Simulation summary

formula  system  functional  W–O(ligand) WBI  WBI(W–O_oxo)  Wiberg bond index between tungsten and the aqua ligand
[WO₂(H₃SiO₄)₂(H₂O)₂] in aqueous solution  distorted octahedral, singlet, ligand bound by 2 O, protonated at O ×6; ligand, in any protonation state: silicate  ωB97M-V/SMD//B3LYP-D4 with no outer waters  0.70  1.67  0.21